When a (100)-oriented ordered Ga0.6Al0.4As surface [Imm2, orthorhombic] (4.1 Å thick) is calculated with PBE, the ionization potential is 5.40 eV. When a sheet of ordered Hf0.5Zr0.5S2 is calculated with SCAN, the ionization potential is 6.79 eV. We ran revPBE+D3(BJ) on the (11-20) surface of AlBAs2 [R3m] (9.3 Å film) and found that its ionization potential is 4.84 eV. We ran PBE on the (010) surface of H-LaBO3 [P21/m] (5.1 Å film) and found that its ionization potential is 6.51 eV. When a (100)-oriented GeZrO4 surface [Cmmm, orthorhombic] (6.5 Å thick) is calculated with r²SCAN, the ionization potential is 8.30 eV. When a (11-20)-oriented wurtzite BN surface (3.8 Å thick) is calculated with HSE06@PBE, the ionization potential is 7.08 eV. We ran PBEsol+D3 on a (110)-oriented cubic GaN surface (6.4 Å thick) and found that its ionization potential is 5.77 eV. In experiments on GaN (P63mc), the ionisation energy is 7.5 eV (p-type; sum of electron affinity and band gap). When a (11-20)-oriented ordered Cd0.5Zn0.5O surface [P3m1, trigonal] (5.2 Å thick) is calculated with PBE, the ionization potential is 5.81 eV. We ran PBE0@PBE on the (110) surface of chalcopyrite AgGaS2 [I-42d] (4.1 Å film) and found that its ionization potential is 7.55 eV. We ran r²SCAN on a (11-20)-oriented Cd2Hg2SeTe3 surface [R3m, rhombohedral] (4.6 Å thick) and found that its ionization potential is 5.47 eV. We ran PBE+D3(BJ) on a sheet of tetradymite-type Sb2SeTe2 (1 layer thick) and found that its ionization potential is 4.87 eV. When a (111)-oriented antifluorite K2Se surface (8.6 Å thick) is calculated with PBE+D3, the ionization potential is 3.36 eV. We ran PBEsol on the (100) surface of InAlP2 [P-4m2] (14.0 Å film) and found that its ionization potential is 5.34 eV. When a (100)-oriented ordered Ga0.2Al0.8P surface [Imm2, orthorhombic] (5.8 Å thick) is calculated with HSE06@PBE, the ionization potential is 6.02 eV. We ran HSEsol on a sheet of Sb2S3 and found that its ionization potential is 6.55 eV. When a (11-20)-oriented Ga2Al2N3P surface [P3m1, trigonal] (8.3 Å thick) is calculated with LDA, the ionization potential is 4.88 eV. We ran HSE06@PBE on a sheet of SnPbSSe (remark: doubtful) and found that its ionization potential is 4.87 eV. When the (110) surface of β-HgS [F-43m] (12.5 Å film) is calculated with WC, the ionization potential is 5.33 eV. Experiment gives HgS (phase not stated) an ionisation energy of 5.9 eV (photoelectric threshold). We ran PBEsol on a (11-20)-oriented ordered Cd0.5Zn0.5Te surface [R3m, rhombohedral] (6.8 Å thick) and found that its ionization potential is 5.32 eV. We ran PBE on a (100)-oriented ferroelectric orthorhombic HfO2 surface (7.8 Å thick) and found that its ionization potential is 7.17 eV. We ran PBEsol+D3(BJ) on a (001)-oriented InSe surface [Pnnm, orthorhombic] (6.2 Å thick) and found that its ionization potential is 5.36 eV. When a (11-20)-oriented ordered AlP0.2As0.8 surface [R3m, rhombohedral] (8.0 Å thick) is calculated with PBE+D3(BJ), the ionization potential is 5.53 eV. We ran HSE06@PBE on the (110) surface of zinc-blende AlP [F-43m] (3.9 Å film) and found that its ionization potential is 6.56 eV. When a (10-10)-oriented ordered Sc0.5Al0.5N surface [R-3m, rhombohedral] (5.3 Å thick) is calculated with HSE06, the ionization potential is 5.03 eV.